Calculated properties

formula, space group, case, method, polarization extinction ratio (PER) of the wire grid at 365 nm [dB], wire-grid polarizer transmittance at 365 nm [%]
orthorhombic IrMn7O16, "Cmmm, orthorhombic", "gap: HSE06, wavelength: 365, period: 100, width: 30, height: 150", "Meep, on r2SCAN+U", 23.3, 68
Ni3GaO7, P-1, "gap: own, wavelength: 365, period: 100, width: 30, height: 150", "Meep, on r2SCAN", 20.8, 66